Computed values

Crystal, Space group, Case, Theory, Remark, Result
4H-SiC, P63mc, "Mg on Si's site next to Mg on Si's site, on the hexagonal site of Si and the quasi-cubic site of Si, net spin 5 μB at charge +1 and 4 μB at charge 0, in a metastable form at charge 0", HISS, "the spin is unsure; such barriers missed their lab check, and real ones can be far lower", hole capture barrier from Marcus theory (initial charge state 0) 0.00 eV
hafnium oxide, No. 29, "C_{O} center, on the O site with 4 Hf neighbours at a mean 2.18 Å, net spin 0 μB at charge +4 and 1 μB at charge +3, in a metastable form at charge +3", HISS, "it has rearranged away from the named sites; such barriers missed their lab check, and real ones can be far lower", electron capture barrier from Marcus theory (initial charge state +4) 0.04 eV; hole capture barrier from Marcus theory (initial charge state +3) 2.26 eV
HfSiO4, I41/amd, "La on Hf's site, net spin 1 μB at charge 0 and 0 μB at charge -1", DD-r2SCAN, "the carrier changes its orbital on the way; such barriers missed their lab check, and real ones can be far lower", hole capture barrier from Marcus theory (initial charge state -1) 0.00 eV
α-quartz silica, No. 154, "nearest-neighbor Hᵢ–Zr_{Si} pair, net spin 0 μB at charge +1 and 1 μB at charge 0", r2SCAN, "one charge is never the lowest (negative U); such barriers missed their lab check, and real ones can be far lower", electron capture barrier from Marcus theory (initial charge state +1) 0.04 eV; classical hole capture barrier at charge 0 from the configuration coordinate diagram 1.86 eV; hole capture barrier from Marcus theory (initial charge state 0) 1.84 eV
aluminum nitride, -, "nearest-neighbor Hᵢ–Zn_{Al} pair, net spin 0 μB at charge 0 and 1 μB at charge -1, in a metastable form at charge 0", HSE06, "one charge is never the lowest (negative U); other motions may carry the capture; one vibration describes it poorly; from an extrapolated curve; such barriers missed their lab check, and real ones can be far lower", hole capture barrier from Marcus theory (initial charge state -1) 0.12 eV
C-type yttrium oxide, -, "Sb_{Y} center, on the Y site with 6 O neighbours at a mean 2.28 Å, net spin 0 μB at charge +2 and 1 μB at charge +1", HISS, "one charge is never the lowest (negative U); such barriers missed their lab check, and real ones can be far lower", electron capture barrier from Marcus theory (initial charge state +2) 0.01 eV
gallium arsenide, -, "nearest-neighbor Hᵢ–Vac_{As} pair, net spin 1 μB at charge +1 and 0 μB at charge 0", DD-r2SCAN, "one charge is never the lowest (negative U); one vibration describes it poorly; from an extrapolated curve; such barriers missed their lab check, and real ones can be far lower", electron capture barrier from Marcus theory (initial charge state +1) 0.03 eV; classical hole capture barrier at charge 0 from the configuration coordinate diagram 0.08 eV; hole capture barrier from Marcus theory (initial charge state 0) 0.05 eV
HZO, No. 7, "nearest-neighbor Hᵢ–Vac_{O} pair, on the O site with 2 Hf + 1 Zr neighbours at a mean 2.11 Å, net spin 0 μB at charge +3 and 1 μB at charge +2", r2SCAN, "one charge is never the lowest (negative U); the pair isn't bound at some charges; such barriers missed their lab check, and real ones can be far lower", electron capture barrier from Marcus theory (initial charge state +3) 0.05 eV
beta-gallium oxide, No. 12, "nearest-neighbor Vac_{O}–C_{O} pair, on the O site with 4 Ga neighbours at a mean 2.01 Å and the O site with 3 Ga neighbours at a mean 1.87 Å, net spin 1 μB at charge +3 and 0 μB at charge +2", r2SCAN, "one charge is never the lowest (negative U); the pair isn't bound at some charges; from an extrapolated curve; such barriers missed their lab check, and real ones can be far lower", electron capture barrier from Marcus theory (initial charge state +3) 0.53 eV
antiferrodistortive strontium titanate, -, "Os_{Ti} center, net spin 0 μB at charge +4 and 1 μB at charge +3", DD-r2SCAN, "the carrier changes its orbital on the way; depends on the cell's size; may include a distortion of the host itself; such barriers missed their lab check, and real ones can be far lower", electron capture barrier from Marcus theory (initial charge state +4) 1.51 eV; classical hole capture barrier at charge +3 from the configuration coordinate diagram 0.00 eV; hole capture barrier from Marcus theory (initial charge state +3) 0.00 eV
diamond cubic Si, Fd-3m, "Bi on Si's site next to interstitial Si, net spin 1 μB at charge +2 and 0 μB at charge +1, in a metastable form at charge +2", r2SCAN, "one charge is never the lowest (negative U); the pair isn't bound at some charges; one vibration describes it poorly; from an extrapolated curve; such barriers missed their lab check, and real ones can be far lower", electron capture barrier from Marcus theory (initial charge state +2) 0.05 eV; hole capture barrier from Marcus theory (initial charge state +1) 0.07 eV
bixbyite In2O3, Ia-3, "Te on O's site, net spin 1 μB at charge +1 and 0 μB at charge 0", HISS, "one charge is never the lowest (negative U); the host also self-traps holes; such barriers missed their lab check, and real ones can be far lower", hole capture barrier from Marcus theory (initial charge state 0) 0.33 eV
β-Si3N4, P63/m, "Al on Si's site next to a vacancy of N, on the N site with 3 Si neighbours at a mean 1.73 Å, net spin 0 μB at charge +2 and 1 μB at charge +1", DD-r2SCAN, "one charge is never the lowest (negative U); such barriers missed their lab check, and real ones can be far lower", electron capture barrier from Marcus theory (initial charge state +2) 1.08 eV; classical hole capture barrier at charge +1 from the configuration coordinate diagram 0.00 eV; hole capture barrier from Marcus theory (initial charge state +1) 0.00 eV
monoclinic zirconia, -, "Ag_{Zr} center, net spin 1 μB at charge -2 and 0 μB at charge -3", r2SCAN, "the host also self-traps holes; such barriers missed their lab check, and real ones can be far lower", hole capture barrier from Marcus theory (initial charge state -3) 0.36 eV